Calculated properties

At the r2SCAN+rVV10+SOC level, orthorhombic In3As2N (Cmc21, #36) shows an InN–InAs mixing energy (P63mc endmembers as reference) of 62.52 meV per atom.